We ran DFT (LDA) on the AbbA AbbA stacking of a parallel GaSe bilayer (8 GPa pressure applied perpendicular to the layers, first letter is the lowest site, anion sites in capitals) (remark: not checked against measurements) and found that its enthalpy (energy) relative to the AbbA BccB stacking is 462.42 meV per unit cell and its vertical distance between the nearest atomic planes of adjacent layers is 3.172 angstrom.